Calculated properties

We ran r2SCAN+rVV10 on one H2O molecule in amorphous SiO2 of low density (at one cell's lowest site, centred 2.82 Å from the nearest atom of the undisturbed glass, closest contact H to O 2.32 Å, at rest) (remark: the glass is a bond-switching model) and found that its harmonic wavenumber ν̃ of the highest-frequency guest mode in a rigid glass matrix is 3860 cm^-1, its harmonic wavenumber ν̃ of the 2nd highest guest mode in a rigid glass matrix is 3750 cm^-1, its 3rd highest guest harmonic frequency in the frozen-host approximation is 1590 cm^-1, its 4th largest harmonic wavenumber of the guest species with the host immobilized is 370 cm^-1, its 5th largest harmonic wavenumber of the guest species with the host immobilized is 270 cm^-1 and its 6th largest harmonic wavenumber of the guest species with the host immobilized is 240 cm^-1.

We ran r2SCAN+rVV10 on one H2O molecule in non-crystalline SiCN hydrogenated to 39 at.% H (cell formula Si36N22C28H54) (static geometry at the minimum-energy site of one simulation cell, centre 2.33 Å from the closest atom of the guest-free glass, closest contact H···N = 1.98 Å) (remark: the glass is a bond-switching model; for the intact gas, which may also react with the glass) and found that its harmonic wavenumber ν̃ of the highest-frequency guest mode in a rigid glass matrix is 3830 cm^-1, its harmonic wavenumber ν̃ of the 2nd highest guest mode in a rigid glass matrix is 3510 cm^-1, its 3rd highest guest harmonic frequency in the frozen-host approximation is 1600 cm^-1, its 4th largest harmonic wavenumber of the guest species with the host immobilized is 620 cm^-1, its 5th largest harmonic wavenumber of the guest species with the host immobilized is 400 cm^-1 and its 6th largest harmonic wavenumber of the guest species with the host immobilized is 190 cm^-1.

We ran r2SCAN+rVV10 on one H2O molecule in amorphous SiO2 (OH/Si = 1/6, modeled as Si36O75H6) (at the top of the barrier for crossing a ring of 12 Si and 12 O at one periodic cell's bottleneck, centred 2.13 Å from the nearest atom of the undisturbed structure, closest gas–glass contact H–O 1.93 Å) (remark: the glass is a bond-switching model; a lower path may be missing) and found that its 7th largest harmonic wavenumber of the guest species with the host immobilized is 310 cm^-1 and its 8th largest harmonic wavenumber of the guest species with the host immobilized is 210 cm^-1.

We ran r2SCAN+rVV10 on one CH4 molecule in low-k organosilicate glass (SiCOH) with a 1:3 CH3:Si ratio (Si30C10O55H30 supercell) (guest stationary in the most stable position of one cell, its centre 2.38 Å from the nearest atom of the empty glass, nearest guest–host pair H–H at 2.27 Å) (remark: the glass is a bond-switching model) and found that its harmonic wavenumber ν̃ of the highest-frequency guest mode in a rigid glass matrix is 3140 cm^-1, its harmonic wavenumber ν̃ of the 2nd highest guest mode in a rigid glass matrix is 3130 cm^-1, its 3rd highest guest harmonic frequency in the frozen-host approximation is 3130 cm^-1, its 4th largest harmonic wavenumber of the guest species with the host immobilized is 3010 cm^-1, its 5th largest harmonic wavenumber of the guest species with the host immobilized is 1540 cm^-1 and its 6th largest harmonic wavenumber of the guest species with the host immobilized is 1540 cm^-1.

When one CO2 molecule in organosilica glass (SiCOH) with equimolar CH3 and Si (model composition Si22C22O33H66) (at the TS, bottleneck of one cell, d(center–nearest atom) = 1.25 Å in the unperturbed host, guest–host d_min = 2.51 Å for O···H) is calculated with r2SCAN+rVV10 (remark: the glass is a bond-switching model; the gas only turns or shifts at the saddle; one of the path's saddles is unconfirmed, so the barrier may be too low), the 7th largest harmonic wavenumber of the guest species with the host immobilized is 90 cm^-1 and the 8th largest harmonic wavenumber of the guest species with the host immobilized is 80 cm^-1.

When one H2 molecule in porous methylated silica glass (SiCOH) containing two CH3 groups per three Si (modeled by Si27C18O45H54) (guest stationary in the most stable position of one cell, its centre 2.78 Å from the nearest atom of the empty glass, nearest guest–host pair H–H at 2.68 Å) is calculated with r2SCAN+rVV10 (remark: the glass is a bond-switching model), the harmonic wavenumber ν̃ of the highest-frequency guest mode in a rigid glass matrix is 4380 cm^-1, the harmonic wavenumber ν̃ of the 2nd highest guest mode in a rigid glass matrix is 250 cm^-1, the 3rd highest guest harmonic frequency in the frozen-host approximation is 200 cm^-1, the 4th largest harmonic wavenumber of the guest species with the host immobilized is 170 cm^-1 and the 5th largest harmonic wavenumber of the guest species with the host immobilized is 150 cm^-1.

When one H2 molecule in GeS2 glass (static geometry at the minimum-energy site of one simulation cell, centre 3.36 Å from the closest atom of the guest-free glass, closest contact H···S = 3.13 Å) is calculated with r2SCAN+rVV10 (remark: a learned potential made the glass), the harmonic wavenumber ν̃ of the highest-frequency guest mode in a rigid glass matrix is 4360 cm^-1, the harmonic wavenumber ν̃ of the 2nd highest guest mode in a rigid glass matrix is 210 cm^-1, the 3rd highest guest harmonic frequency in the frozen-host approximation is 200 cm^-1, the 4th largest harmonic wavenumber of the guest species with the host immobilized is 130 cm^-1 and the 5th largest harmonic wavenumber of the guest species with the host immobilized is 120 cm^-1.

When one N2 molecule in hydrogenated amorphous silicon carbide (SiC:H) with 42% H (modelled as Si40C44H60) (at one cell's lowest site, centred 2.46 Å from the nearest atom of the undisturbed glass, closest contact N to H 2.40 Å, at rest) is calculated with r2SCAN+rVV10 (remark: the glass is a bond-switching model), the harmonic wavenumber ν̃ of the highest-frequency guest mode in a rigid glass matrix is 2480 cm^-1, the harmonic wavenumber ν̃ of the 2nd highest guest mode in a rigid glass matrix is 150 cm^-1, the 3rd highest guest harmonic frequency in the frozen-host approximation is 120 cm^-1, the 4th largest harmonic wavenumber of the guest species with the host immobilized is 100 cm^-1, the 5th largest harmonic wavenumber of the guest species with the host immobilized is 80 cm^-1 and the 6th largest harmonic wavenumber of the guest species with the host immobilized is 50 cm^-1.

We ran r2SCAN+rVV10 on one NH3 molecule in amorphous SiBCN with 8% H (modelled as Si28B24N54C8H10) (at one cell's lowest site, centred 1.83 Å from the nearest atom of the undisturbed glass, closest contact N to Si 1.88 Å, at rest) (remark: the glass is a bond-switching model; bonds of the glass change; for the intact gas, which may also react with the glass; counted from a lower form of the glass) and found that its harmonic wavenumber ν̃ of the highest-frequency guest mode in a rigid glass matrix is 3460 cm^-1, its harmonic wavenumber ν̃ of the 2nd highest guest mode in a rigid glass matrix is 3390 cm^-1, its 3rd highest guest harmonic frequency in the frozen-host approximation is 2960 cm^-1, its 4th largest harmonic wavenumber of the guest species with the host immobilized is 1630 cm^-1, its 5th largest harmonic wavenumber of the guest species with the host immobilized is 1580 cm^-1 and its 6th largest harmonic wavenumber of the guest species with the host immobilized is 1340 cm^-1.

We ran r2SCAN+rVV10 on one NH3 molecule in sp²-bonded amorphous BN (transition structure at the limiting constriction of one cell, 8 B/8 N ring, centered 1.71 Å from the closest atom of the pristine network, d_min(H–B) = 1.95 Å) (remark: the glass is a bond-switching model; for the intact gas, which may also react with the glass; a lower path may be missing) and found that its harmonic wavenumber ν̃ of the highest-frequency guest mode in a rigid glass matrix is 3600 cm^-1, its harmonic wavenumber ν̃ of the 2nd highest guest mode in a rigid glass matrix is 3570 cm^-1, its 3rd highest guest harmonic frequency in the frozen-host approximation is 3460 cm^-1, its 4th largest harmonic wavenumber of the guest species with the host immobilized is 1700 cm^-1, its 5th largest harmonic wavenumber of the guest species with the host immobilized is 1660 cm^-1 and its 6th largest harmonic wavenumber of the guest species with the host immobilized is 1140 cm^-1.

We ran r2SCAN+rVV10 on one Cl2 molecule in amorphous Si28B6P4O75 (BPSG, 3 B : 2 P : 14 Si) (static geometry at the minimum-energy site of one simulation cell, centre 2.73 Å from the closest atom of the guest-free glass, closest contact Cl···O = 2.93 Å) (remark: the glass is a bond-switching model) and found that its harmonic wavenumber ν̃ of the highest-frequency guest mode in a rigid glass matrix is 550 cm^-1, its harmonic wavenumber ν̃ of the 2nd highest guest mode in a rigid glass matrix is 150 cm^-1, its 3rd highest guest harmonic frequency in the frozen-host approximation is 130 cm^-1, its 4th largest harmonic wavenumber of the guest species with the host immobilized is 90 cm^-1, its 5th largest harmonic wavenumber of the guest species with the host immobilized is 60 cm^-1 and its 6th largest harmonic wavenumber of the guest species with the host immobilized is 40 cm^-1.

When one Xe atom in H-free amorphous silicon oxycarbide with 9 at.% C (Si42C10O64 model) (static geometry at the minimum-energy site of one simulation cell, centre 3.43 Å from the closest atom of the guest-free glass, closest contact Xe···O = 3.47 Å) is calculated with r2SCAN+rVV10 (remark: the glass is a bond-switching model), the harmonic wavenumber ν̃ of the highest-frequency guest mode in a rigid glass matrix is 60 cm^-1, the harmonic wavenumber ν̃ of the 2nd highest guest mode in a rigid glass matrix is 30 cm^-1 and the 3rd highest guest harmonic frequency in the frozen-host approximation is 20 cm^-1.